{"compound": "Ba₁₅Hf₁₆SnO₄₈", "space_group": "I4mm", "method": "r²SCAN0", "E_form [eV per atom]": -3.64}
{"compound": "Lu2Se", "space_group": "P63/mmc", "system": "no spin", "method": "r2SCAN", "E_form [eV per atom]": -1.13}
{"compound": "ordered BeSn₀.₈₇₅Ge₀.₁₂₅As₂", "space_group": "I-4", "method": "HSE06", "E_form [eV per atom]": -0.24}
{"compound": "UNi₂Ge₂", "space_group": "I4/mmm", "method": "r2SCAN", "E_form [eV per atom]": -0.52}
{"compound": "RuIr₂Si₂", "space_group": "P-3m1", "method": "r2SCAN", "E_form [eV per atom]": -0.59}
{"compound": "Sc₅Se₄", "space_group": "I4/m", "method": "r²SCAN+rVV10", "E_form [eV per atom]": -1.52}
{"compound": "K₂Cu₂HfSe₄", "space_group": "C2/m", "method": "r2SCAN", "E_form [eV per atom]": -1.15}
{"compound": "ZrOsGe", "space_group": "P-62m", "method": "r2SCAN", "E_form [eV per atom]": -0.69}
{"compound": "KNaMg2Si4O10F2", "space_group": "C2", "method": "r2SCAN", "E_form [eV per atom]": -3.08}
{"compound": "NdVO₃", "space_group": "Pnma", "method": "HSE06", "E_form [eV per atom]": -3.21}
{"compound": "Bi₄MgTe₇", "space_group": "P-3m1", "method": "HSE06+D3", "E_form [eV per atom]": -0.38}
{"compound": "Ag₁₆Ga₈B₈OS₃₁", "space_group": "P1", "method": "r²SCANh", "E_form [eV per atom]": -0.54}
{"compound": "Sc₆NiTe₂", "space_group": "P-62m", "method": "r²SCAN+rVV10", "E_form [eV per atom]": -0.76}
{"compound": "CaSb₂H₂F₁₄", "space_group": "P2₁/c", "method": "r2SCAN", "E_form [eV per atom]": -2.62}
{"compound": "Hf₂Ta₂C₃", "space_group": "C2/m", "method": "r2SCAN", "E_form [eV per atom]": -0.88}
{"compound": "CrNb₈Mo₃O₃₂", "space_group": "P1", "method": "r2SCAN", "E_form [eV per atom]": -2.53}